Compound, Case, Theory, Remark, Result
reaction of W(NH2)F5 with NH3 to form W(NH2)2F4 and HF in the gas phase, -, CCSD(T)//ωB97X-D3(BJ), the same calculation in ωB97M-V missed its lab check on transition metals' reaction enthalpies, heat of reaction ΔH at 298 K 29.3 kJ/mol
Q³ α-cristobalite SiO2(101) surface (4.9 SiOH nm⁻²), "band of the Si-O stretch of OH bonded to Si (mixed with the bend of OH bonded to Si; motion of the slab's own bonds; the higher in wavenumber of 2 such; 3 modes per cell) at the reacting site after the step O-H* + HfCp2Me2 → O-Hf(C5H5)2Me* + CH4, 1.6 nm² cell", rev-vdW-DF2, the product may have lower forms, mean bond distance of the stretching bonds 1.637 angstrom